Computed values

1. hydrogen-terminated silicon (111) with one Si-H bond per top-layer atom, etch step (*Si)SiHF2 + HCl(g) → *SiH + SiHClF2(g) (HCl breaking the last Si-Si back bond), 1.15 nm² surface cell: r2SCAN+rVV10 zero-point contribution to the activation barrier measured from the adsorbed reactant -0.05 eV, change in zero-point energy from the separated reactants to the transition state -0.01 eV, ZPE(adsorbed reactant state) − ZPE(separated reactants) 0.03 eV, zero-point vibrational energy (ZPVE) correction to the reaction energy, with reactants and products at infinite separation 0.06 eV
2. Si0.5Ge0.5(100)-(2×1), with one Cl on each dimer atom, etch step Cl2(g) → Cl (on the site's neighbour Ge and the site's own Ge) + Cl (on the site's own Ge), with the surface's Ge-Ge parted (the first reaction of Cl2 near the Ge-Si back bond of (*Ge)(*Si)GeCl2; once the site has reacted with 1 Cl2), at a site with one Ge that starts bonded to Cl at 2.18, Cl at 2.27, Si at 2.44 and Ge at 2.52 Å, 1.22 nm² cell: r2SCAN+rVV10 (remark: includes the strain of a crowded layer; one random arrangement of the alloy) zero-point contribution to the activation barrier measured from the adsorbed reactant 0.00 eV, change in zero-point energy from the separated reactants to the transition state 0.02 eV, ZPE(adsorbed reactant state) − ZPE(separated reactants) 0.02 eV, zero-point term in the energy of reaction, referenced to the separated reactants 0.04 eV
3. hydroxylated α-Al$_2$O$_3$(0001) with 15.3 bridging OH/nm², reaction O-H* + O-AlCl2* → (O)2AlCl* + HCl (later ligand exchange; following O-H* + AlCl3 → O-AlCl2* + HCl; the grafted Al is bonded to one O and two OH of the surface), 1.37 nm² surface cell: r2SCAN+rVV10 (remark: the saddle covers only part of the step) ΔZPE‡ -0.10 eV
4. low-cristobalite SiO$_2$(101) with 4.9 single silanol groups per square nanometre, reaction O-Sn(NMe2)3* + H2O → O-Sn(NMe2)2(OH)* + HNMe2 (co-reactant's ligand exchange; following O-H* + Sn(NMe2)4 → O-Sn(NMe2)3* + HNMe2; the grafted Sn is bonded to one O of the surface), 1.63 nm² surface cell: r2SCAN+rVV10 ZPE contribution to the surface reaction barrier E$_a$, referenced to the adsorbed reactant -0.05 eV, ZPE correction to the apparent activation barrier, measured from the separated reactants 0.05 eV, change in the pre-reaction adsorption energy on including ZPE 0.11 eV, ZPE contribution to the overall reaction energy, with reactants and products both at infinite separation 0.08 eV